Computed values

formula & space group & case & theory & E_f(V_S) at the surface [eV] \\
\hline
Y2S3 & R-3m, no. 166 & element: S & r2SCAN+D4 & 4.64 \\